DFT results

* Cs2PdO2 (space group #139): r2SCAN+rVV10 volume 27 Å³/atom
* Cd2Sb2O7 (space group Imma): r2SCAN+rVV10 volume 12 Å³/atom